zinc-blende ZnS, Br interstitial migration, charge state -1 by RPA+ on HSE06's orbitals (remark: this method missed its lab check) → E_mig for diffusion in three dimensions 0.38 eV
ordered zinc-blende In0.5Ga0.5As, H interstitial migration, charge state +1 by r²SCAN → E_m along [0 1 0] 0.65 eV
3C-silicon carbide, In interstitial migration, charge state +3 by RPA+ on r2SCAN's orbitals (remark: this method missed its lab check) → E_mig for diffusion in three dimensions 3.60 eV
corundum aluminum oxide, Zr interstitial migration, charge state +4 by RPA+ on r2SCAN's orbitals (remark: 2 of the search's elastic bands or relaxations gave no result, which could hide a lower path; this method missed its lab check) → E_mig for diffusion in three dimensions 4.42 eV
zinc-blende indium(III) phosphide, Be interstitial migration, charge state +2 by RPA+ on HSE06's orbitals → E_mig for diffusion in three dimensions 1.03 eV
hexagonal boron nitride, Mo interstitial migration, charge state +2, unpaired electrons: 2 by r²SCAN → migration energy for two-dimensional diffusion in the (0 0 1) plane 1.72 eV
zircon-type hafnium orthosilicate, Ni interstitial migration, charge state 0 by HSE06 → E_m along [0 0 1] 0.15 eV
α-quartz silicon dioxide, Sb interstitial migration, charge state +3 by r²SCAN (remark: The lowest form's or the saddle's largest moves, in the smaller cell and then in HSE06, add up to over 0.8 Å, so HSE06's value is less sure) → E_m along [0 0 1] 0.64 eV, upper bound on the 3D migration barrier 1.75 eV
β-silicon nitride, La interstitial migration, charge state +3 by r²SCAN (remark: this method missed its lab check) → E_m along [0 0 1] 0.26 eV
rock-salt rubidium chloride, V(Rb) migration, charge state -1 by HSE06 → migration energy for a nearest-neighbour jump of 4.68 Å 0.63 eV
Al4SbAs3 (P-43m), Al migration by the vacancy mechanism, charge: 3, path: the easiest by r2SCAN+rVV10 on a learned potential's paths → migration barrier 1.53 eV
zinc-blende ZnSe, Ga interstitial migration, charge state +3 by r²SCAN (remark: this method missed its lab check) → E_mig for diffusion in three dimensions 1.90 eV